Q: What does LAK on r2SCAN geometries give for an O atom (bonded to 4 Zn at 1.97 to 2.04 Å) in amorphous multicomponent oxide with In, Ga and Zn cations in a mole ratio of 1:3:6 (defect-free, melt-quenched sample 1) (remark: such values missed their lab check; a learned potential made the glass)?
A: The quadrupole coupling C_Q of ¹⁷O is 3.51 MHz.

Q: What does RPBE//r2SCAN+rVV10 give for the reaction P(SiH3)3(g) → P(SiH3)2* + SiH3* (dissociative adsorption) at the two atoms of one dimer (bare Si and bare Si) on otherwise H-terminated Si(001)-(2×1) (lateral cell area of 2.36 nm²) (remark: not checked against measurements)?
A: The adsorption energy before reaction (negative if bound) is -0.25 eV and the reaction energy (from the separated reactants to the product) is -1.41 eV.

Q: What does HSE06 give for nitrogen substituting for oxygen in amorphous indium gallium oxide with In:Ga = 1:1 (n-type limit (EF at the CBM), ½N2 and ½O2 reservoirs, O site with pre-defect bonds Ga–O 1.89, 1.92, 2.20 Å and In–O 2.16 Å) (remark: a learned potential made the glass; not checked against measurements, and a related check on crystals missed; a single hole may be bound too weakly; one site in one model)?
A: The formation energy (charge 0) is 4.97 eV.

Task: estimate the transition-state theory on rev-vdW-DF2//r2SCAN+rVV10 result for MoOCl4 adsorbed on a full inhibitor layer of aniline (bound by aniline → C6H6N* + ½ H2; 2.6 per nm²) on bare (110) face of molybdenum (10 Pa gas pressure, 1.54 nm² cell) (remark: not checked against measurements; each molecule is taken to wait as the bound ion; the adsorbed precursor is ionized, so this holds only at about one per cell; with estimated vibrations).
Answer: log10 of the equilibrium fractional coverage by the intact molecule, ignoring reactions (400 °C) 0.0

Task: estimate the PBE0-D3(BJ) result for the gas-phase reaction BiF3 + H2O → BiF2(OH) + HF.
Answer: magnitude of the transition state's imaginary frequency 461 cm-1, O-H distance in the transition state (breaking bond) 1.145 Å, Bi-F distance in the transition state (breaking bond) 2.365 Å, F-H distance in the transition state (forming bond) 1.210 Å and Bi-O distance in the transition state (forming bond) 2.188 Å

Task: estimate the rev-vdW-DF2 result for the elementary step Ru(PF3)* + * → Ru* + PF3* on Ru(0001) (remark: this method missed its lab check; a bond is so stretched that an adsorbate may be little more than its pieces; a ligand is bound by another atom than usual).
Answer: activation barrier from the adsorbed reactant 0.44 eV

Task: estimate the r2SCAN result for an O vacancy in amorphous Ga-Zn oxide (Ga:Zn = 1:1) (162-atom sample no. 3, Fermi level at the conduction band minimum, against ½O2) (remark: a learned potential made the glass; not checked against measurements).
Answer: formation energy at the most stable site (charge +2) 2.88 eV and formation energy at the most stable site (charge 0) 3.08 eV

Q: What does DD-PBE0 give for one H atom captured by and sitting in an O vacancy of amorphous InGaZnO4 (remark: a learned potential made the glass; not checked against measurements; leaves out levels buried in the valence band; some of its traps are shallow in r2SCAN, and may ionise in a larger cell)?
A: The standard deviation over sites of the filled Kohn-Sham defect level (charge -1) is 0.45 eV.